DFT results

compound, case, method, remark, "As 3d5/2 binding energy (referenced to the vacuum level of the adsorbate-free surface, calibrated to one measured line) [eV]"
bare (010)-oriented β-Ga₂O₃ surface, "As atom (in AsH2; bonded to 2 H, and to 2 Ga of the surface) of reacted AsH3 (split into AsH2 (on Ga) and H (on O)), coverage 0.73 per nm²", PBEsol ΔSCF on r2SCAN+rVV10 geometries, "its lab check passed, but had no case like this; the surface is metastable, as it has a lower form; its calibration, in a metal, may not carry over; other products may be lower", 48.28